Simulation summary

| Compound | Symmetry | Theory | Alloy formation enthalpy from the C2 parent compounds CaGe4O9 and CaSn4O9 [meV per atom] |
|---|---|---|---|
| CaSn3GeO9 | C2 | r²SCAN | 62.09 |